PET-MAD-S 1.6 (machine-learned potential) predicts that SnSi$_5$C$_3$Ge$_3$ in P3m1 has an elastic stiffness constant C$_{44}$ of 48.48 GPa.
PBEsol predicts that cubic RbPbBr3 in Pm-3m has a mean atomic volume of 40.1 Å³ per atom.
PBE+D3 predicts that LiAuClI in Pmm2 (remark: doubtful) has a hole effective mass (harmonic mean over directions) of 0.504 m_e.
HSEsol gives Bi3AlIn2 in No. 156 a computed bandgap of 0.00 eV.